Task: estimate the PBEsol result for the band of the Si-O stretch of OH bonded to Si (mixed with the bend of OH bonded to Si; motion of the slab's own bonds; 7 modes per cell) at the reacting site before the step O-SiMe3* + WF6 → O-WF5* + SiMe3F (earlier: SiMe3(NMe2) binds at O-H and loses NMe2 as HNMe2) on α-cristobalite SiO2(101) with 4.9 single silanols per nm² (1.6 nm² cell) (remark: such values missed their lab check in r2SCAN+rVV10).
Answer: intensity-weighted mean harmonic frequency 904 1/cm